Computed values

[r²SCAN+rVV10] monoclinic C26H30N4O9 (space group No. 5): carbon 2p occupation number per atom = 2.8, centroid of the occupied C 2p PDOS (E_VBM = 0) = -4.62 eV, hydrogen 1s occupation number per atom = 0.7, centroid of the occupied H 1s PDOS (E_VBM = 0) = -5.07 eV, oxygen 2p occupation number per atom = 4.5, centroid of the occupied O 2p PDOS (E_VBM = 0) = -3.01 eV
[r²SCAN] monoclinic Zr2CoPdCu (space group No. 11): zirconium 4d occupation number per atom = 3.1, occupied Zr 4d band centre relative to EF = -2.39 eV, cobalt 3d occupation number per atom = 7.9, occupied Co 3d band centre relative to EF = -2.18 eV, palladium 4d occupation number per atom = 9.2, occupied Pd 4d band centre relative to EF = -4.01 eV
[r²SCAN] orthorhombic Ce2Ni2Sn (space group No. 71): tin 5s occupation number per atom = 1.3, occupied Sn 5s band centre relative to EF = -7.76 eV, tin 5p occupation number per atom = 2.9, occupied Sn 5p band centre relative to EF = -2.47 eV
[r²SCAN] VCu3Zn2 (space group P4/mmm): vanadium 3d occupation number per atom = 4.0, occupied V 3d band centre relative to EF = -1.46 eV, copper 3d occupation number per atom = 9.8, occupied Cu 3d band centre relative to EF = -3.32 eV, zinc 3d occupation number per atom = 10, occupied Zn 3d band centre relative to EF = -7.80 eV
[r²SCAN] tetragonal USnN (space group No. 129): tin 5p occupation number per atom = 2.5, occupied Sn 5p band centre relative to EF = -2.43 eV, nitrogen 2p occupation number per atom = 3.7, occupied N 2p band centre relative to EF = -4.04 eV
[r²SCAN] orthorhombic Sc5HfCo6 (space group No. 65): scandium 3d occupation number per atom = 2.0, occupied Sc 3d band centre relative to EF = -1.73 eV, hafnium 5d occupation number per atom = 3.2, occupied Hf 5d band centre relative to EF = -2.20 eV, cobalt 3d occupation number per atom = 7.9, occupied Co 3d band centre relative to EF = -1.69 eV
[r²SCAN] Pt2B (space group Pnnm): platinum 5d occupation number per atom = 8.9, occupied Pt 5d band centre relative to EF = -3.46 eV, boron 2p occupation number per atom = 2.5, occupied B 2p band centre relative to EF = -5.14 eV
[r²SCAN] hexagonal Ba3ZrIr2O9 (space group No. 194): barium 5p occupation number per atom = 5.9, occupied Ba 5p band centre relative to EF = -12.20 eV, zirconium 4d occupation number per atom = 1.9, occupied Zr 4d band centre relative to EF = -4.58 eV, iridium 5d occupation number per atom = 6.6, occupied Ir 5d band centre relative to EF = -4.09 eV